orthorhombic Pca2_1 HfO₂ with Y and Gd on 6.25% and 6.25% of the cation sites and compensating V_O on 3.12% of the O sites, at zero stress, one Hf₂₈Y₂Gd₂O₆₂ SQS realization, spatially uniform switching, roles of polar and spacer layers exchanged | HSE06 on r²SCAN+rVV10 geometries (remark: 4f levels left out) | computed energy band gap (at the transition state): 5.57 eV
gadolinium-doped tetragonal Hf₀.₂₅Zr₀.₇₅O₂ (space group P42/nmc) with Gd on 6.25% of its cation sites and compensating vacancies on 1.56% of its O sites, no applied stress, one SQS realization with cell contents Zr₂₃Hf₇Gd₂O₆₃ | HSE06 on r²SCAN+rVV10 geometries (remark: not checked against measurements; 4f levels left out) | computed energy band gap (counting any defect levels): 5.67 eV
(Al, V) co-doped monoclinic ZrO₂ (P21/c) with 3.12% Al and 3.12% V on the cation sites, no applied stress, one SQS realization with cell contents Zr₃₀AlVO₆₄ | HSE (remark: not checked against measurements) | computed energy band gap (counting any defect levels): 3.51 eV
rock-salt BaO with 4 Ca for Ba in 16 formula units, one quasi-random cell, stress-free, space group P1 | GGA-PBEsol (remark: not checked against measurements) | computed energy band gap: 2.21 eV
held-flat layered hexagonal ZnO with Se on the anion site at 2.08% occupancy, no external stress, supercell composition Zn₄₈O₄₇Se | r²SCAN (remark: the same calculation in HSE06 missed its lab check) | computed energy band gap (counting any defect levels): 1.15 eV
tetragonal (P42/nmc) HfO2 with Tb on 12.5% of the cation sites and compensating vacancies on 3.12% of the O sites, stress-free, one quasi-random Hf28Tb4O62 cell | r²SCAN+rVV10 (remark: not checked against measurements; the tetragonal cell is distorted, and is tetragonal only on average; 4f levels left out) | computed energy band gap (counting any defect levels): 4.81 eV
Sr/Nb co-substituted Pca2₁ HfO₂ (Sr on 3.12% of cation sites, Nb on 6.25% of cation sites), no applied stress, one SQS realization with cell contents Hf₂₉Nb₂SrO₆₄ | HSE (remark: not checked against measurements) | computed energy band gap (counting any defect levels): 4.68 eV
rutile TiO₂ supercell (16 formula units) with 1 In substituting for Ti and 1 Cl for O, lowest-energy arrangement identified, zero stress, space group Cm (No. 8) | DD-PBE0 on r²SCAN+rVV10 geometries (remark: not checked against measurements; the rutile cell can't hold a distortion that may lower it) | computed energy band gap: 3.20 eV
Ca-doped polar orthorhombic Hf₀.₅Zr₀.₅O₂ (Pca2₁) with Ca on 6.25% of cation sites and charge-compensating vacancies on 3.12% of O sites, (001)-oriented film at -2% epitaxial strain, biaxial, one Hf₁₅Zr₁₅Ca₂O₆₂ special quasirandom structure, uniform switching in which polar layers become spacers and vice versa | HSE06 on r²SCAN+rVV10 geometries | computed energy band gap (at the transition state): 5.24 eV
Si/Ce co-substituted Pca2₁ ZrO₂ (Si on 3.12% of cation sites, Ce on 3.12% of cation sites), zero stress, single Zr₃₀SiCeO₆₄ SQS, homogeneous polarization switching via the tetragonal phase | HSE06 on r²SCAN+rVV10 geometries | computed energy band gap (at the transition state): 4.05 eV
wurtzite GaN with Be on 4.17% of the cation sites and Ge on 4.17% of the cation sites, stress-free, one quasi-random Ga44Be2Ge2N48 cell, lowest unconstrained path found for polarization reversal in 48 formula units | HSE06 on r²SCAN+rVV10 geometries | computed energy band gap (at the transition state): 3.16 eV
orthorhombic Pca2_1 Hf₀.₅Zr₀.₅O₂ with La and Gd on 6.25% and 6.25% of the cation sites and compensating V_O on 3.12% of the O sites, stress-free, single Hf₁₄Zr₁₄La₂Gd₂O₆₂ special quasirandom structure, lowest-barrier path found without constraints for polarization reversal in 32 formula units | HSE06 on r²SCAN+rVV10 geometries (remark: 4f levels left out) | computed energy band gap (at the transition state): 5.19 eV